Simulation summary

r2SCAN+rVV10 run on RbMnAs [P4/nmm] finished: enthalpy of formation = -0.66 eV/atom
r2SCAN run on triclinic Mg2Zn3Si4As9 [P1], non-spin-polarized finished: enthalpy of formation = -0.30 eV/atom
r2SCAN run on rhombohedral Li3BaCu2Si2 [R-3m], wavelength: 633, thickness: 10 finished: plasma energy (minimum over polarisation directions) = 1.37 eV, E_p,mid/E_p,max of the three principal plasma energies = 1, optical transmission window width above the lowest-energy plasmon = 0.00 eV, power reflection coefficient at 633 nm = 47 %, LSPR quality factor −ε′/ε″ (λ = 633 nm) = 0.00, CIELAB lightness = 76
r2SCAN, of the electrons alone, at long wavelengths run on orthorhombic SrLa2O4 [Pnma] finished: n = 2.044, birefringence = 0.039
r2SCAN+rVV10 run on orthorhombic K2NaPtGe4 [Pmmn] finished: mean atomic volume = 26.3 Å3/atom
r2SCAN+rVV10 run on cubic Cu3AuTiSe4 [P-43m] finished: theoretical density = 6.69 g cm⁻³, decomposition energy (negative if stable) = 91 meV atom⁻¹, cohesive energy E_c = 4.00 eV/atom
r2SCAN+rVV10 run on tetragonal CsICl [I4/mmm] finished: mean atomic volume = 43.8 Å3/atom
r2SCAN+rVV10 run on NaLi3S2 [P4/nmm] finished: enthalpy of formation = -1.46 eV/atom
PBEsol run on hexagonal Pt3Hg2Tl [P6/mmm] finished: mean atomic volume = 20.7 Å3/atom
r2SCAN+rVV10 run on Ti(SCN)2Cl2 [P-1] finished: static ε_r = 20.0
r2SCAN run on orthorhombic RbBaLaTi3O9 [Pmn21] finished: enthalpy of formation = -3.32 eV/atom
r2SCAN run on WC-type TaC [P-6m2] finished: largest local moment = 0.26 μ_B, saturation magnetization = 0.33 T, magnitude of the spin polarization at the Fermi level = 10 %, energy gain of the FM state over the most stable alternative spin configuration = 32 meV per magnetic atom
r2SCAN run on orthorhombic Ba3Ir4 [Immm] finished: largest local moment = 0.23 μ_B, saturation magnetization = 0.05 T, magnitude of the spin polarization at the Fermi level = 27 %, energy gain of the FM state over the most stable alternative spin configuration = 0.0 meV per magnetic atom
HSE06 run on orthorhombic SeO2 [Pnma] finished: calculated min. direct gap = 5.22 eV
PBEsol, Reuss's bound at 300 K run on Mo5GaGe2 [I4/mcm] finished: PBEsol-calculated K_Reuss at room temperature = 222.4 GPa
r2SCAN+D4 run on tetragonal WOI4 [I4/m] finished: mean atomic volume = 31.5 Å3/atom
r2SCAN+rVV10 run on rock-salt KCl [Fm-3m], (100) surface finished: surface energy per unit area = 0.21 J m⁻²; vs experiment: surface energy = 0.11 J/m² ((100) face, 298 K)
r2SCAN+D3 run on tetragonal BaIrN [P4/mmm] finished: mean atomic volume = 21.3 Å3/atom
r2SCAN run on tetragonal Ca3Y5P4 [P4/mmm] finished: total magnetic moment per atom = 0.00 μB per atom
r2SCAN run on rhombohedral WAl3B8 [R-3m] finished: theoretical density = 5.63 g cm⁻³, decomposition energy (negative if stable) = 39 meV atom⁻¹, electronic DOS g(E_F) = 0.20 per eV per atom
r2SCAN+rVV10 run on TlTaSe2 [P-6m2] finished: mean atomic volume = 24.5 Å3/atom
r2SCAN run on hexagonal BaTl3 [P63/mmc] finished: ρ(300 K) = 62.3 μΩ·cm
r2SCAN run on tetragonal Na3AsS4 [I-42m] finished: total magnetic moment per atom = 0.00 μB per atom
rev-vdW-DF2 run on LiNbO2 [P63/mmc] finished: calculated band-gap energy = 1.65 eV
PBEsol, for the best-conducting or the mean polarisation run on PdPb2 [Fm-3m], wavelength: 633, thickness: 10 (remark: above a zero of ε1 at 3.82 eV that is too damped to count) finished: first plasmon energy E_p (best-conducting or mean polarisation) = 11.87 eV
r2SCAN run on cubic PaSc3Cd4 [Im-3m] (remark: the magnetic order is undecided) finished: total magnetic moment per atom = 0.39 μB per atom
r2SCAN, from the optical spectrum run on SrPtCd [P-62m], wavelength: 633, thickness: 10 finished: free-carrier plasma frequency ω_p = 4.08 eV
r2SCAN run on monoclinic Cs2SnGeBr6 [P21/m] finished: electronic contribution to the dielectric constant from r2SCAN = 3.48
r2SCAN run on orthorhombic LiIn2SbO6 [Pmn21] finished: m_e* = 0.30 m_0
r2SCAN+rVV10 run on cubic Cs6HgBi2 [Fm-3m] finished: mean atomic volume = 50.9 Å3/atom
HSE06 run on triclinic KWB3O8 [P1] finished: calculated band-gap energy = 5.97 eV
r2SCAN run on monoclinic Cs3Pb2F7 [Pc] finished: static ε_r = 11.6